Computed values

amorphous indium gallium zinc oxide with an atomic ratio of In:Ga:Zn = 1:4:1, In atom (with a share of the trapped electrons; neighbours O at 2.25, 2.30, 2.31, 2.40 and 2.64 Å; nearest metal Zn at 3.27 Å; 2.5 Å from the defect) at an O vacancy holding one H (charge -1; as H on metal; the missing O was bonded to 1 In, 1 Ga and 1 Zn; nearest metals Zn at 2.2 Å, Ga at 2.2 Å, In at 2.5 Å, Ga at 2.8 Å and Zn at 3.1 Å) / DFT-r2SCAN (remark: a learned potential made the glass; it may ionize in a larger cell; metals trap two of the electrons, and in HSE06 such forms are almost never as stable as charge +1) / increase in s-electron count within the atomic sphere relative to the same atom without the defect: 0.30
a-InGaO (In:Ga = 1:5), In atom (with a share of the trapped electrons; neighbours O at 2.16, 2.16, 2.22 and 2.35 Å; nearest metal Ga at 2.66 Å; 5.17 Å from the defect) at interstitial H (charge -1; as a hydroxyl; nearest metals Ga at 2.5 Å, In at 2.7 Å, Ga at 2.7 Å, Ga at 2.9 Å and Ga at 2.9 Å) / DFT-r2SCAN (remark: a learned potential made the glass; metals trap two of the electrons, and in HSE06 such forms are almost never as stable as charge +1) / increase in s-electron count within the atomic sphere relative to the same atom without the defect: 0.14
amorphous indium gallium zinc oxide with an atomic ratio of In:Ga:Zn = 1:3:2, Ga atom (with a share of the trapped electrons; neighbours O at 1.84, 1.90 and 2.18 Å; H at 1.84 Å; nearest metal Ga at 2.38 Å; 1.49 Å from the defect) at an O vacancy holding one H (charge -1; as H on metal; the missing O was bonded to 2 Ga and 1 Zn; nearest metals Ga at 1.5 Å, Ga at 1.7 Å, Zn at 2.3 Å, Ga at 3.2 Å and Ga at 3.3 Å) / DFT-r2SCAN (remark: a learned potential made the glass; metals trap two of the electrons, and in HSE06 such forms are almost never as stable as charge +1) / increase in s-electron count within the atomic sphere relative to the same atom without the defect: 0.06
amorphous indium gallium zinc oxide with an atomic ratio of In:Ga:Zn = 2:1:2, In atom (with a share of the trapped electrons; neighbours O at 2.03, 2.16 and 2.19 Å; nearest metal Zn at 2.69 Å; 1.64 Å from the defect) at an O vacancy with one H 3.5 Å away (charge -1; as H on metal; the missing O was bonded to 2 In and 1 Zn; the metals nearest to the vacant site are In at 1.6 Å, Zn at 1.7 Å, Zn at 1.8 Å, In at 3.6 Å and Zn at 4.0 Å) / DFT-r2SCAN (remark: a learned potential made the glass; metals trap two of the electrons, and in HSE06 such forms are almost never as stable as charge +1) / increase in s-electron count within the atomic sphere relative to the same atom without the defect: 0.10